{"formula": "HfTaCN", "sg": "R3m", "case": "(11-20) surface, 4.7 Å film", "xc": "DFT-PBEsol", "density of states within about 0.2 eV of the Fermi level [states/eV per atom]": 0.514}
{"formula": "PTaC2", "sg": "P3m1, #156", "xc": "DFT-r2SCAN", "density of states within about 0.2 eV of the Fermi level [states/eV per atom]": 0.242}
{"formula": "Sc2SeTe2", "sg": "R-3m", "xc": "LDA (VWN)", "density of states within about 0.2 eV of the Fermi level [states/eV per atom]": 0.090}
{"formula": "B27 FeB(001) surface", "case": "7.9 Å thick layer", "xc": "DFT-PBE", "density of states within about 0.2 eV of the Fermi level [states/eV per atom]": 0.647, "spin polarisation near the Fermi level [%]": -38.67, "largest spin moment on one atom [μB]": 1.902}
{"formula": "CuSnO2", "sg": "P4mm, #99", "xc": "PBE+D3(BJ)", "density of states within about 0.2 eV of the Fermi level [states/eV per atom]": 0.386, "mean Fermi velocity [10⁵ m/s]": 3.477}
{"formula": "NbVC2(11-20) surface", "sg": "P-6m2, #187", "case": "4.4 Å thick layer", "xc": "DFT-PBEsol", "remark": "doubtful", "density of states within about 0.2 eV of the Fermi level [states/eV per atom]": 0.745}
{"formula": "SnZnCo2(110) surface", "sg": "P4/mmm, #123", "case": "4.3 Å thick layer", "xc": "DFT-PBEsol", "density of states within about 0.2 eV of the Fermi level [states/eV per atom]": 1.298, "spin polarisation near the Fermi level [%]": -65.41, "largest spin moment on one atom [μB]": 1.413}
{"formula": "TaC", "case": "(001)-oriented film, ~11 Å thick, outermost Ta replaced by Nb", "xc": "DFT-PBEsol", "density of states within about 0.2 eV of the Fermi level [states/eV per atom]": 0.337}
{"formula": "NiRu(10-10) surface", "sg": "R-3m, #166", "case": "6.0 Å thick layer", "xc": "DFT-PBEsol", "density of states within about 0.2 eV of the Fermi level [states/eV per atom]": 1.715}
{"formula": "trigonal BaSi2(11-20) surface", "sg": "P-3m1, #164", "case": "4.0 Å thick layer", "xc": "RPBE+D3", "density of states within about 0.2 eV of the Fermi level [states/eV per atom]": 0.466}
{"formula": "ScS", "case": "(110)-oriented film, ~11 Å thick, outermost Sc replaced by Lu", "xc": "optB88-vdW", "density of states within about 0.2 eV of the Fermi level [states/eV per atom]": 0.589}
{"formula": "WTiSi4(010) surface", "sg": "Amm2, #38", "case": "8.4 Å thick layer", "xc": "DFT-PBEsol", "density of states within about 0.2 eV of the Fermi level [states/eV per atom]": 0.607}
{"formula": "SnMo2WTe8", "sg": "Pm, #6", "case": "atomically thin sheet, number of layers: 1", "xc": "PBE+D3(BJ)", "density of states within about 0.2 eV of the Fermi level [states/eV per atom]": 0.446}
{"formula": "TaNb3Mo2", "sg": "P-3m1", "case": "(11-20) surface, 4.6 Å film", "xc": "DFT-PBE", "density of states within about 0.2 eV of the Fermi level [states/eV per atom]": 1.285}
{"formula": "NbTaS2Se2", "sg": "C2/m, #12", "case": "atomically thin sheet, number of layers: 1", "xc": "DFT-PBE", "density of states within about 0.2 eV of the Fermi level [states/eV per atom]": 0.532}
{"formula": "2H-NbSe2", "xc": "LDA (VWN)", "density of states within about 0.2 eV of the Fermi level [states/eV per atom]": 0.938}